Computed values

Crystal	Space group	Case	lab value	Functional	Remark	ΔEf [eV/atom]
cubic MgTm	#221	-	-	r²SCAN	-	0.0
rhombohedral CuAgRhI6	#146	-	-	LDA	doubtful: it includes the strain energy of another functional's geometry	-0.5
triclinic TaNb3Mo	#2	-	-	r²SCAN	-	-0.1
monoclinic ScZrCoGe2	#12	-	-	r2SCAN+rVV10	-	-0.8
Na3CuHg2Ge2S8	C2	-	-	PET-MAD-S 1.6 (machine-learned potential)	-	-0.7
trigonal Sr2LaTe3	#164	-	-	vdW-DF	doubtful: it includes the strain energy of another functional's geometry	-1.8
Co2Al5	P63/mmc	-	formation enthalpy -294 kJ/mol (ε)	LDA	doubtful: it includes the strain energy of another functional's geometry	-0.5
RhPd2In6	P-3m1	-	-	r²SCAN	-	-0.5
ZrVTe4	P2/m	sheet, 1 layer	-	r2SCAN+rVV10	doubtful: it includes the strain energy of another functional's geometry	-0.6
monoclinic AuBS2	#4	-	-	r²SCAN	-	-0.2
EuS2	Immm	-	-	PET-OMat-S (machine-learned potential)	-	-1.4
HfTa4C5	I4/m	-	-	r²SCAN	-	-0.8